DFT results

LDA on r2SCAN+rVV10 geometries predicts that a polar o-phase (Pca21) HfO$_2$ (001) film with 6 layers of metal ions and vacuum on both sides (polar axis c, 1×2 cell, with 2 × (OH⁻ added on the positive face and H⁺ added on the negative face), doped with 2 Sm for Hf and 1 O vacancy per 52 Å² cell, dopants in the outermost cation layer at the polarization's negative face) (remark: not checked against measurements) has a solution energy (taking up bixbyite Sm2O3 and giving off monoclinic HfO2) of -0.542 eV per Sm.